Calculated properties

| Formula | Space group | Theory | Result |
|---|---|---|---|
| Ga1 Mn1 Rh1 Zn1 | F-43m | r²SCAN | shortest Mn–Ga distance 2.61 angstrom; shortest Mn–Zn distance 2.61 angstrom; shortest Rh–Zn distance 2.61 angstrom |
| Co2 La5 | C2/c | r²SCAN | ⟨V<sub>Bader</sub>⟩(La) 29.7 Å3; ⟨V<sub>Bader</sub>⟩(Co) 25.8 Å3 |
| ScCo2GeC | Cmcm | r²SCAN | electronic DOS at the Fermi energy 0.32 per eV per atom |
| Ag1 Ba1 Cd2 | Cmcm | r²SCAN | unscreened free-electron (Drude) plasma energy 3.90 eV; minimum unscreened plasma energy over polarizations 2.74 eV; lowest plasmon energy 7.86 eV; localized surface plasmon resonance quality factor −ε<sub>1</sub>/ε<sub>2</sub> at 633 nm 0.33; percentage of solar radiation absorbed by an opaque slab 37 %; luminous transmittance of a 10 nm thick film 27 % |
| Ru3 Si2 W1 | P4/mmm | r²SCAN | shortest Ru–Si distance 2.46 angstrom; shortest W–Ru distance 2.76 angstrom |
| Ga1 Ni12 Zn3 | P4/mmm | r²SCAN | saturation magnetization 0.35 T; degree of spin polarisation at the Fermi energy -60 % |
| Cs4 Se8 Sm1 Tb3 | R-3m | r²SCAN+rVV10 | conduction-band density-of-states effective mass 1.2 m_e; effective conduction band density of states (300 K) 3.2e+19 cm⁻³; energy offset of the second conduction band from the first 0.00 eV; m<sub>h</sub>* 0.73 m_e; hole DOS effective mass 1.5 m_e; effective density of states at the valence band edge at room temperature 4.6e+19 cm⁻³ |
| Cr1 In1 Zr2 | P4/mmm | r²SCAN | size of the Cr NMR quadrupolar coupling C<sub>Q</sub> 13.9 MHz; max. NQR freq. (Cr) 6.94 MHz; indium electric field gradient (V<sub>zz</sub>) -1.38 ×10²¹ V/m²; EFG asymmetry parameter η at the In site 0.00; size of the In NMR quadrupolar coupling C<sub>Q</sub> 25.8 MHz; max. NQR freq. (In) 4.30 MHz |